Computed values

According to DD-PBE0 on HSE06 geometries, the Mn_Ga–Sc_Ga complex in hexagonal gallium nitride (charge 0, spin 2, about Cs symmetry, nucleus: Ga with 4 N at 1.94 to 1.96 Å, 3.12 Å from the atom with the most spin, mean of 2 alike) has a nuclear quadrupole coupling constant (NQCC) of gallium-69 of 5.63 MHz and a Voronoi spin population of the atom of 0.004 electrons.

At the hybrid DFT (HSE06) level, Pd_Ga in beta-gallium oxide (charge -1, spin 1, on the Ga site with 6 O at a mean 2.00 Å, about Cs symmetry, nucleus: Ga with 6 O at 1.89 to 2.09 Å, 3.06 Å from the atom with the most spin, mean of 2 alike) shows a nuclear quadrupole coupling constant (NQCC) of gallium-69 of -7.74 MHz, an electric field gradient asymmetry parameter of 0.80, a Voronoi spin population of the atom of -0.001 electrons, a Ns↑ − Ns↓ in the atom's PAW sphere of -0.001 electrons and a spin-up minus spin-down p occupation in the atom's PAW sphere of -0.001 electrons.